Calculated properties

crystal & theory & remark & reaction energy (each species adsorbed separately) [eV] \\
\hline
C$_2$H$_5$_ads → C$_2$H$_4$_ads + H_ads on silicon-terminated NbSi$_2$(10$\bar{1}$2) & rev-vdW-DF2 & not checked against measurements & 0.23 \\
MoO$_2$(NH$_3$)Br*-to-MoO$_2$(HBr)(NH$_2$)* conversion on Mo/N-terminated beta-Mo$_2$N(001) & RPBE//rev-vdW-DF2 & this method puts whole depositions too far uphill & 1.45 \\
CHNH* → CH* + NH* on Pt(111) & rev-vdW-DF2 & not checked against measurements & -0.34 \\
elementary step cyclo[C(CCH$_3$)CCHCHCH]* → cyclo[C(CCH$_3$)CCCHCH]* + H* on the Ni/Si-terminated NiSi(111) surface & r2SCAN+rVV10//rev-vdW-DF2 & not checked against measurements & -0.72 \\